Computed values

| Formula | Symmetry | System | measured | Theory | Result |
|---|---|---|---|---|---|
| InAl2PAs2 (1 0 0) surface | #44 | 4.1 Å thick layer | - | DFT (PBE) | mean distance to the nearest neighbour 2.404 Å; distance between the film's outermost nuclei 3.310 Å; shortest distance between two atoms 2.307 Å |
| 2H-silicon carbide | - | N dopant on a C site (NC), 1 out of 18 | undoped SiC (2H, P63mc): band gap 3.2 eV | DFT (PBEsol) | computed widest gap near the Fermi level 2.240 eV; computed gap between filled and empty levels 0.000 eV |
| MnCoPdNi (1 1 0) surface | #25 | 6.3 Å thick layer | - | DFT (PBEsol) | work function 4.86 eV |
| GeSn4SiN8 | #6 | - | - | PET-OMAD-S (machine-learned potential) | volume 14.7 Å³/atom |